Simulation summary

compound	symmetry	case	theory	result
Cu4AgNa3O8	Pmm2, #25	-	r²SCAN+U	relative weight of four-phonon processes in the scattering of heat-conducting phonons at 300 K (r2SCAN+U Boltzmann transport) 18.0 %
Bi2LaLi3Te2O12	I41/acd, #142	-	DFT (r2SCAN)	bulk modulus B_0 111 GPa
HgIn2SnP4	I-42m	(101) surface	DFT (r2SCAN)	surface energy γ 0.68 J m⁻²
(010) Pb3Ac surface	Cmcm, #63	-	DFT (r2SCAN)	vacuum work function 4.06 eV